Computed values

| crystal | space group | system | functional | remark | result |
|---|---|---|---|---|---|
| double perovskite Sr2MgUO6 | - | - | r2SCAN with HSE06 band edges | only lower bounds | p-type pinning level above the valence band edge 1.32 eV; n-type Fermi-level limit below the conduction band edge 0.07 eV |
| Ca3Ga2P4 | C2/c | P on Ga's site | r2SCAN with HSE06 band edges | further charges may be stable | PL band width W(300 K) for hole capture by the -2 state 0.37 eV |
| Mg2ZnN2 | I4/mmm | Gd on Zn's site, in equilibrium with the phases into which the crystal would decompose | r2SCAN with HSE06 band edges | - | formation energy (charge 0, Fermi level at VBM) 3.84 eV |
| orthorhombic HfO2 | Pca2_1 | Ti–Mg defect pair (Ti_Hf–Mg_Hf) | HSE06 | the host may rearrange around Mg_Hf–Ti_Hf(0); the host may rearrange around Mg_Hf(0) | pairing energy (isolated defects minus complex) for neutral pair from neutral constituents 0.98 eV |
| trigonal BaSrFe4O8 | P-31m | (0001)-oriented surface, terminated by half a plane of Sr, with 3 O beneath, from the bulk band edges | r2SCAN+U | - | VBM depth below vacuum 3.61 eV |
| orthorhombic FeGaO3 | - | (100)-oriented surface, terminated by O (out of 3 O), with 2 O (out of 3 O) and Fe2Ga2O3 beneath, from the bulk band edges | r2SCAN+U | - | VBM depth below vacuum 7.33 eV |
| GaMo4Te4Se4 | F-43m | (111) surface, ending in Ga over Se, from the bulk band edges | r²SCAN | - | VBM depth below vacuum 5.45 eV |
| orthorhombic YPS | Pnma | (101)-oriented surface, Y-terminated, with Y and S beneath, from the bulk band edges | r²SCAN | - | conduction band minimum below the vacuum level 3.58 eV |
| tetragonal Ba4Zr3TiO12 | I4mm | neutral missing Zr atom (v_Zr), Zr-rich growth, Wyckoff site 4b at x = 0, y = 0.5, z = 0.25 | r²SCAN | - | formation enthalpy 15.10 eV |
| Sr2GdO4 | Pbam | (101) surface, ending in O over O | r²SCAN | - | displacement of surface oxygen atoms away from the middle of the slab -0.44 Å |
| rhombohedral Sc6WO12 | R-3 | Mn substitutional on Sc (Mn_Sc) | HSE06 | further charges may be stable | (2+/1+) charge transition level above the VBM 0.17 eV; (2+/1+) charge transition level below the CBM 4.49 eV; (1+/0) charge transition level above the VBM 1.53 eV; (1+/0) charge transition level below the CBM 3.13 eV; (0/1-) charge transition level above the VBM 2.94 eV; (0/1-) charge transition level below the CBM 1.71 eV |
| cubic TiSiO4 | F-43m | N substitutional on O (N_O) | r2SCAN with HSE06 band edges | - | no. of unpaired electrons for defect charge +1 2; no. of unpaired electrons for defect charge 0 1; no. of unpaired electrons for defect charge -1 0.00 |
| triclinic SrZr(PO4)2 | P-1 | (011)-oriented surface, terminated by O (out of 3 O), with 2 O (out of 3 O) and O beneath, from the bulk band edges | HSE06 | - | conduction band minimum below the vacuum level 3.00 eV |
| triclinic BaAl2(P2O7)2 | P-1 | missing Ba atom (v_Ba) | HSE06 | - | (0/2-) charge transition level above the VBM 1.35 eV; (0/2-) charge transition level below the CBM 6.13 eV |
| monoclinic OsSbSe | P2_1/c | missing Se atom (v_Se) | HSE06 | further charges may be stable | (1+/0) charge transition level above the VBM 0.61 eV; (1+/0) charge transition level below the CBM 1.18 eV; (0/1-) charge transition level above the VBM 0.69 eV; (0/1-) charge transition level below the CBM 1.10 eV; (1-/2-) charge transition level above the VBM 0.89 eV; (1-/2-) charge transition level below the CBM 0.90 eV |
| monoclinic Cu2CdSiSe2S2 | C2 | N substitutional on Se (N_Se), at the chemical potential limit most favorable to the defect | r2SCAN with HSE06 band edges | further charges may be stable | formation energy (charge 0, Fermi level at VBM) 3.23 eV; formation energy (charge -1, Fermi level at VBM) 3.69 eV |